Simulation summary

1. conversion of adsorbed CH$_{3}$N(CH$_{3}$)CHO and adsorbed oxygen into adsorbed CH$_{3}$N(CH$_{3}$)CO and adsorbed OH on Cu(111): harmonic transition-state theory on optB88-vdW//rev-vdW-DF2 (remark: the same calculation in rev-vdW-DF2 missed its lab check on barriers) log₁₀(k$_{1}$/s⁻¹), forward step, per site with θ = 1 for each adsorbed reactant, T = 200 °C 5.7, log₁₀(k$_{1}$/s⁻¹), forward step, per site with θ = 1 for each adsorbed reactant, T = 300 °C 7.0, log₁₀(k$_{1}$/s⁻¹), forward step, per site with θ = 1 for each adsorbed reactant, T = 400 °C 7.8, common logarithm of the rate constant of the back reaction in s⁻¹ per site, at 300 °C and unit coverages 5.6
2. Si(001)-2×1 with all other surface sites capped by H, band of the symmetric Si-H stretch of SiH3 bonded to Si (2 modes per cell) at the reacting site after the step Si2H6(g) → SiH3* + SiH3* (at the two atoms of one dimer (bare Si and bare Si)), 2.4 nm² surface cell: r²SCAN+rVV10 (remark: not checked against measurements; this method's intensities are noisy on Si and Ge, and weak ones by twofold or more; the product may have lower forms) infrared intensity per cell for polarization perpendicular to the surface 39 km/mol
3. unsupported (-111) nanosheet comprising 6 cationic layers of m-ZrO$_{2}$ (P21/c), 2×1 lateral cell, bare surfaces: r²SCAN+rVV10 (remark: not checked against measurements) interlayer separation Δz between cation planes 1 and 2 (plane 1 at the surface, two-face average) 3.175 angstrom, interlayer separation Δz between cation planes 2 and 3 (plane 1 at the surface, two-face average) 3.165 angstrom, interlayer separation Δz between cation planes 3 and 4 (plane 1 at the surface, two-face average) 3.166 angstrom
4. Zn_2 cluster on the clean m-HfO$_{2}$(-111) surface, lowest-energy geometry found, no chemical reaction with the support: rev-vdW-DF2 (remark: the same calculation in r2SCAN+rVV10 missed its lab check) energy per atom to break the cluster up completely into isolated adatoms on the surface 0.02 eV, energy required to detach a single atom from the cluster onto the bare surface as an isolated adatom 0.05 eV, energy per atom relative to the bulk metal 0.82 eV, average binding energy per atom of the supported cluster, free-atom reference (positive = bound) 0.28 eV
5. reaction Mo(N(CH3)2)4(g) + 8 SiHCl3(g) → MoSi2(s) + 6 SiCl4(g) + 4 CH3NCH2(g) + 6 H2(g): ωB97M-V with measured sublimation enthalpies and rev-vdW-DF2's formation energy of the solid (remark: this method missed its lab check) ΔH$_{rxn}$(298 K) 0.46 eV
6. Ga$_{2}$O$_{3}$ in the amorphous state, Ga atom (bonded to 4 O and 1 H; to 5 O without the defect; 1.77 Å from the defect) at an O vacancy holding one H (charge +1; as H on metal; the missing O was bonded to 3 Ga; nearest metals Ga at 1.8 Å, Ga at 1.9 Å, Ga at 2.4 Å, Ga at 3.3 Å and Ga at 3.6 Å): HSE06 on r²SCAN geometries (remark: such values missed their lab check; a learned potential made the glass) nuclear quadrupole coupling constant C_Q of ⁷¹Ga 10.3 MHz
7. amorphous Si$_{3}$N$_{4}$ functionalized with NH$_{2}$ (4.3/nm²) and NH (4.3/nm²), etch step (*N)3SiF + HF(g) + NH3(g) → (*N)2SiF2 + *NH + NH3(g) (HF breaking the Si-N back bond, with NH3 as the proton's relay), Si site with initial bond lengths Si-F 1.61 Å and Si-N 1.74, 1.74, 1.75 Å, breaking the 1.74 Å bond, 1.16 nm² cell: r²SCAN+rVV10 (remark: not checked against measurements; its edge-sharing tetrahedra may be unusually reactive; one patch of a glass that a learned potential made; one site of one small amorphous model; the surface is metastable, as it has a lower form) ΔE$_{rxn}$ with reactants and products at infinite separation -1.23 eV, adsorbed product complex energy with respect to the isolated reactants -1.49 eV, desorption energy E$_{des}$ of the volatile product 0.26 eV
8. an adlayer of SiH on Si-terminated ZrSi2(021) (axes c < a < b), 0.92 nm² cell: optB88-vdW//rev-vdW-DF2 (remark: not checked against measurements) average formation energy per adsorbed species at 1.1 per square nanometre, relative to SiH$_{4}$ and H$_{2}$ in the gas phase -0.65 eV, average formation energy per adsorbed species at 6.6 per square nanometre, relative to SiH$_{4}$ and H$_{2}$ in the gas phase -0.49 eV, average formation energy per adsorbed species at 8.7 per square nanometre, relative to SiH$_{4}$ and H$_{2}$ in the gas phase -0.36 eV, average formation energy per adsorbed species at 10.9 per square nanometre, relative to SiH$_{4}$ and H$_{2}$ in the gas phase -0.23 eV